W₂Re₅SiB₂ in P4/mbm, #127 / time-dependent r²SCAN / main EELS peak energy (TDDFT) 27.3 eV